formula; space group; method; result
Y₆Ir₂Te₃Se; C2/m; r²SCAN+rVV10; elastic constant (C46) -4.3 GPa
Ti8Nb2Rh; C2/m; DFT (r2SCAN); "elastic constant (C11) 194 GPa; elastic constant (C12) 106 GPa; elastic constant (C13) 88.5 GPa; elastic constant (C22) 192 GPa; elastic constant (C23) 99.6 GPa; elastic constant (C33) 191 GPa"
K₂C₆O₄Br₂·2H₂O; P2₁/c; r²SCAN+rVV10; elastic constant (C46) -0.8 GPa
TiPN₃; P1̄; DFT (r2SCAN); "elastic constant (C11) 560 GPa; elastic constant (C12) 113 GPa; elastic constant (C13) 138 GPa; elastic constant (C22) 507 GPa; elastic constant (C23) 108 GPa; elastic constant (C33) 362 GPa"
BaNiSn; C2/m; DFT (r2SCAN); elastic constant (C46) 5.9 GPa
C6H4N2O7U; C2; r²SCAN+rVV10; "elastic constant (C44) 14.6 GPa; elastic constant (C55) 6.2 GPa; elastic constant (C66) 6.6 GPa; elastic constant (C15) 0.2 GPa; elastic constant (C25) -1.0 GPa; elastic constant (C35) -9.3 GPa"
K₃Gd(PO₄)₂; P2₁/m; DFT (r2SCAN); "elastic constant (C44) 23.9 GPa; elastic constant (C55) 32.3 GPa; elastic constant (C66) 24.3 GPa; elastic constant (C15) 2.5 GPa; elastic constant (C25) 4.2 GPa; elastic constant (C35) 4.7 GPa"
HfPd₅Al₄; P4/mmm; DFT (r2SCAN); "elastic constant (C11) 193 GPa; elastic constant (C12) 153 GPa; elastic constant (C13) 148 GPa; elastic constant (C33) 225 GPa; elastic constant (C44) 87.7 GPa; elastic constant (C66) 80.6 GPa"
Sr₂AuP; Fm3̄m; r²SCAN+rVV10; "elastic constant (C11) 114 GPa; elastic constant (C12) 20.4 GPa; elastic constant (C44) 23.5 GPa"
TaNiB₃; Cmcm; DFT (r2SCAN); "elastic constant (C44) 73.1 GPa; elastic constant (C55) 202 GPa; elastic constant (C66) 51.8 GPa"
Sr₅LaMg₆; Immm; DFT (r2SCAN); "elastic constant (C11) 47.2 GPa; elastic constant (C12) 17.7 GPa; elastic constant (C13) 2.7 GPa; elastic constant (C22) 32.3 GPa; elastic constant (C23) 17.0 GPa; elastic constant (C33) 46.8 GPa"
Hf₂Zn₂Ga; Cmmm; DFT (r2SCAN); "elastic constant (C11) 223 GPa; elastic constant (C12) 72.6 GPa; elastic constant (C13) 89.0 GPa; elastic constant (C22) 215 GPa; elastic constant (C23) 86.7 GPa; elastic constant (C33) 180 GPa"